Computed values

According to r2SCAN with semicore states, an O atom (bonded to 2 In and 1 Ga at 1.91 to 2.18 Å) in amorphous InGaZnO4 (cooled at 3 K/ps) (defect-free, quenched sample 7) (remark: such values missed their lab check; a learned potential made the glass; the sign means little, as η is near 1) has a ¹⁷O NMR quadrupolar coupling parameter C_Q of -3.91 MHz.